DFT results

When a shorted capacitor of polar (Pca21) Hf0.5Zr0.5O2 (111) between Ir(111) electrodes (6 cation planes thick, ordered alloy, fcc Ir strained to fit the film, abrupt single-domain model, polarization counted from cubic fluorite, with 1/2 H added for each outermost cation at its top interface, polarized toward the top interface) is calculated with PBEsol on r2SCAN+rVV10 geometries (remark: the same calculation in HSE06 missed its lab check), the Φ_n (P pointing away from the interface) is 1.80 eV, the electron Schottky barrier height with polarization pointing toward the interface is 1.71 eV, the p-type Schottky barrier with polarisation pointing away from the interface is 2.23 eV and the Φ_p (P pointing toward the interface) is 2.32 eV.
When a short-circuited TiN(111)/Al0.67Sc0.33N(0001)/TiN(111) capacitor with a wurtzite film and Ti-terminated electrodes (8 cation planes thick, ordered alloy with zigzag chains of the rarer cation, rock-salt TiN strained to fit the film, abrupt single-domain model, with Mo in place of the metal of the electrode's first plane at its top interface, polarized toward the top interface) is calculated with LDA on r2SCAN+rVV10 geometries (remark: the same calculation in HSE06 missed its lab check; the electrode is strained by up to 5.6%), the Φ_n (P pointing away from the interface) is 0.48 eV, the electron Schottky barrier height with polarization pointing toward the interface is 1.35 eV, the p-type Schottky barrier with polarisation pointing away from the interface is 2.36 eV and the Φ_p (P pointing toward the interface) is 1.49 eV.
When a wurtzite Ga0.67Sc0.33N(0001) capacitor with shorted CoAl(110) electrodes (8 cation planes thick, ordered alloy with zigzag chains of the rarer cation, CsCl-type CoAl strained to fit the film, abrupt single-domain model) is calculated with r2SCAN+rVV10 (remark: the same calculation in HSE06 missed its lab check; the electrode is strained by up to 6.6%), the Φ_n (P pointing away from the interface) is 1.19 eV, the electron Schottky barrier height with polarization pointing toward the interface is 1.99 eV, the p-type Schottky barrier with polarisation pointing away from the interface is 2.30 eV and the Φ_p (P pointing toward the interface) is 1.50 eV.
We ran RPBE on r2SCAN+rVV10 geometries on a wurtzite-phase Al0.86B0.14N(0001) layer between two platinum (111) contacts held at the same potential (8 cation planes thick, ordered alloy with zigzag chains of the rarer cation, fcc Pt strained to fit the film, abrupt single-domain model) (remark: the same calculation in HSE06 missed its lab check; an electrode reconstructed) and found that its Φ_n (P pointing away from the interface) is 3.39 eV, its electron Schottky barrier height with polarization pointing toward the interface is 3.36 eV, its p-type Schottky barrier with polarisation pointing away from the interface is 1.17 eV and its Φ_p (P pointing toward the interface) is 1.20 eV.
We ran PBEsol on r2SCAN+rVV10 geometries on a ferroelectric Pca2_1 Hf0.5Zr0.5O2(001) film sandwiched between W(110) electrodes under short-circuit conditions (8 cation planes thick, ordered alloy, bcc W strained to fit the film, abrupt single-domain model, polarization counted from cubic fluorite, with Ta in place of the metal of the electrode's first plane at its top interface, polarized away from the top interface) (remark: the same calculation in HSE06 missed its lab check) and found that its Φ_n (P pointing away from the interface) is 1.14 eV, its electron Schottky barrier height with polarization pointing toward the interface is 1.74 eV, its p-type Schottky barrier with polarisation pointing away from the interface is 2.91 eV and its Φ_p (P pointing toward the interface) is 2.32 eV.
When a shorted capacitor of polar (Pca21) Hf0.5Zr0.5O2 (111) between Ru(0001) electrodes (6 cation planes thick, ordered alloy, hcp Ru strained to fit the film, abrupt single-domain model, polarization counted from cubic fluorite, with Nb in place of the metal of the electrode's first plane at its top interface, polarized away from the top interface) is calculated with HSE06 band edges on the r2SCAN+rVV10 line-up (remark: this method missed its lab check), the Φ_n (P pointing away from the interface) is 1.39 eV, the electron Schottky barrier height with polarization pointing toward the interface is 2.43 eV, the p-type Schottky barrier with polarisation pointing away from the interface is 4.37 eV and the Φ_p (P pointing toward the interface) is 3.33 eV.
We ran PBEsol with a finer k-mesh on r2SCAN+rVV10 geometries on a wurtzite-phase Al0.67Sc0.33N(0001) layer between two molybdenum (110) contacts held at the same potential (8 cation planes thick, ordered alloy with zigzag chains of the rarer cation, bcc Mo strained to fit the film, abrupt single-domain model, with 1/3 N removed and 1/3 O added for each outermost cation at its top interface, polarized away from the top interface) (remark: the same calculation in HSE06 missed its lab check) and found that its Φ_n (P pointing away from the interface) is 0.83 eV, its electron Schottky barrier height with polarization pointing toward the interface is 1.17 eV, its p-type Schottky barrier with polarisation pointing away from the interface is 2.05 eV and its Φ_p (P pointing toward the interface) is 1.71 eV.
We ran TASK on r2SCAN+rVV10 geometries on a shorted capacitor of tetragonal (P4mm) PbZr0.5Ti0.5O3 (001) between Rh-ended RhAl(001) electrodes (16 cation planes thick, ending in (Zr,Ti)O2 below and PbO above, ordered alloy, CsCl-type RhAl strained to fit the film, abrupt single-domain model, polarized away from the top interface) (remark: the same calculation in HSE06 missed its lab check; the electrode is strained by up to 5.2%; a band edge is near the Fermi level in r2SCAN+rVV10, so carriers may spill into the film) and found that its Φ_n (P pointing away from the interface) is 1.85 eV, its electron Schottky barrier height with polarization pointing toward the interface is 0.12 eV, its p-type Schottky barrier with polarisation pointing away from the interface is 1.58 eV and its Φ_p (P pointing toward the interface) is 3.31 eV.
When a shorted capacitor of wurtzite Ga0.67Sc0.33N (0001) between V-ended VN(111) electrodes (8 cation planes thick, ordered alloy with zigzag chains of the rarer cation, rock-salt VN strained to fit the film, single domain) is calculated with PBEsol with a finer k-mesh on r2SCAN+rVV10 geometries (remark: the same calculation in HSE06 missed its lab check; an interface reacted; rough, as the potential in the film isn't linear), the Φ_n (P pointing away from the interface) is 0.94 eV, the electron Schottky barrier height with polarization pointing toward the interface is 0.92 eV, the p-type Schottky barrier with polarisation pointing away from the interface is 2.05 eV and the Φ_p (P pointing toward the interface) is 2.07 eV.
When a shorted FeCAP made of (001)-oriented Pca21 Hf0.5Zr0.5O2 and (111)-oriented, tantalum-terminated TaN electrodes (8 cation planes thick, ordered alloy, rock-salt TaN strained to fit the film, abrupt single-domain model, polarization counted from cubic fluorite, with 1/2 O added and 1/2 H added for each outermost cation at its top interface, polarized toward the top interface) is calculated with PBEsol with a finer k-mesh on r2SCAN+rVV10 geometries (remark: the same calculation in HSE06 missed its lab check; an electrode reconstructed), the Φ_n (P pointing away from the interface) is 0.81 eV, the electron Schottky barrier height with polarization pointing toward the interface is 1.11 eV, the p-type Schottky barrier with polarisation pointing away from the interface is 3.23 eV and the Φ_p (P pointing toward the interface) is 2.93 eV.
When a shorted FeCAP made of (001)-oriented Pca21 HfO2 and (111)-oriented, titanium-terminated TiN electrodes (8 cation planes thick, rock-salt TiN strained to fit the film, abrupt single-domain model, polarization counted from cubic fluorite, with 1/2 O removed for each outermost cation at its top interface, polarized away from the top interface) is calculated with r2SCAN+rVV10 (remark: the same calculation in HSE06 missed its lab check), the Φ_n (P pointing away from the interface) is 1.25 eV, the electron Schottky barrier height with polarization pointing toward the interface is 1.26 eV, the p-type Schottky barrier with polarisation pointing away from the interface is 3.72 eV and the Φ_p (P pointing toward the interface) is 3.70 eV.
When a shorted FeCAP made of (001)-oriented Pca21 Hf0.5Zr0.5O2 and (111)-oriented, titanium-terminated TiN electrodes (8 cation planes thick, ordered alloy, rock-salt TiN strained to fit the film, abrupt single-domain model, polarization counted from cubic fluorite, with Nb in place of all the outermost cations and 1/2 O added for each outermost cation at its top interface, polarized away from the top interface) is calculated with LDA on r2SCAN+rVV10 geometries (remark: the same calculation in HSE06 missed its lab check; the film became distorted at an interface), the Φ_n (P pointing away from the interface) is 1.41 eV, the electron Schottky barrier height with polarization pointing toward the interface is 0.24 eV, the p-type Schottky barrier with polarisation pointing away from the interface is 2.55 eV and the Φ_p (P pointing toward the interface) is 3.72 eV.
We ran TASK on r2SCAN+rVV10 geometries on tetragonal-phase (P4mm) PbTiO3(001) with SrO-terminated SrRuO3(001) top and bottom contacts shorted together (17 cation planes thick, ending in TiO2, cubic perovskite SrRuO3 strained to fit the film, abrupt single-domain model, with Nb in place of all the outermost cations at its top interface, polarized away from the top interface) (remark: the same calculation in HSE06 missed its lab check; sensitive to the k-mesh; carriers spilled into the film in r2SCAN+rVV10, so barriers and fields reflect a pinned band edge, not the interface; electrons in the film probably pin an interface's barrier) and found that its Φ_n (P pointing away from the interface) is 0.28 eV, its electron Schottky barrier height with polarization pointing toward the interface is -0.28 eV, its p-type Schottky barrier with polarisation pointing away from the interface is 2.23 eV and its Φ_p (P pointing toward the interface) is 2.79 eV.